HSE06 gives SnY2Ge (space group C2/m, No. 12) (4 + 4 superlattice) a formation enthalpy of -0.92 eV/atom.
r2SCAN+rVV10 gives PbZrCa2O6 (space group C2/m, No. 12) (remark: doubtful: it includes the strain energy of another functional's geometry) a formation enthalpy of -2.84 eV/atom.
PET-OMat-S (machine-learned potential) gives SnHgSe (space group Cmme, No. 67) a formation enthalpy of -0.27 eV/atom.
HSE06 predicts that Au2PdSe (space group Cmcm, No. 63) (remark: doubtful: it includes the strain energy of another functional's geometry) has a formation enthalpy of -0.04 eV/atom.
HSE06 gives CuBa2O3 (space group Immm, No. 71) a formation enthalpy of -1.95 eV/atom.
HSE06 predicts that LaCoIn2Bi (space group P4/mmm) has a formation enthalpy of -0.32 eV/atom.
PBEsol gives CuLiSrO2 (space group Imma, No. 74) (1 + 1 superlattice) a formation enthalpy of -1.75 eV/atom.
r2SCAN predicts that NiVSi (space group P6_3/mmc, No. 194) has a formation enthalpy of -0.50 eV/atom.
LDA gives chalcopyrite zinc silicon arsenide (remark: doubtful: it includes the strain energy of another functional's geometry) a formation enthalpy of -0.17 eV/atom. Experiment gives ZnSiAs2 (I-42d) a formation enthalpy of -92.9 kJ/mol.
RPA@r2SCAN predicts that NbS2H (space group R3m) has a formation enthalpy of -0.99 eV/atom.
r2SCAN gives Al2InNP2 (space group P3m1, No. 156) a formation enthalpy of -0.58 eV/atom.
LDA gives delafossite copper aluminum oxide (space group R-3m, No. 166) a formation enthalpy of -2.37 eV/atom.